First-principles data

[DFT-HSE06] Er₃Li₈Na₃O₁₀ in C2/c (remark: 4f levels left out): theoretical band-gap energy = 6.41 eV
[DFT-HSE06] Be₇C₂N₂ in P4̄m2: theoretical band-gap energy = 2.78 eV
[DFT-HSE06] PtPd₃Na₂Se₆ in P3̄m1: theoretical band-gap energy = 1.43 eV
[DFT-r2SCAN] InTi₃ in Pm3̄n: theoretical band-gap energy = 0.00 eV